Computed values

[HSE06] Ge6Si65Sb4 in R3: theoretical min. direct gap = 0.57 eV, theoretical Eg (with SOC) = 0.47 eV, density ρ = 2.91 g/cm³, E_hull (compound itself excluded from the hull) = 45 meV per atom
[HSE06] zircon-type VLaO4: theoretical min. direct gap = 4.70 eV, density ρ = 4.64 g/cm³
[HSE06] AlY3O6 in Cmc21: theoretical min. direct gap = 6.24 eV, density ρ = 4.98 g/cm³, E_hull (compound itself excluded from the hull) = 18 meV per atom
[HSE06] WCs3AsSe3 in Pnma: theoretical min. direct gap = 2.13 eV, theoretical Eg (with SOC) = 2.03 eV
[HSE06] SnPtPbO6 in P42nm: theoretical min. direct gap = 2.10 eV, theoretical Eg (with SOC) = 1.93 eV
[HSE06] PbTeSe3 in R3c: theoretical min. direct gap = 1.10 eV
[HSE06] Y2Sr2O5 in Cmcm: theoretical min. direct gap = 4.84 eV
[HSE06] Hg6SiSe8 in P-42m: theoretical min. direct gap = 0.66 eV, theoretical Eg (with SOC) = 0.55 eV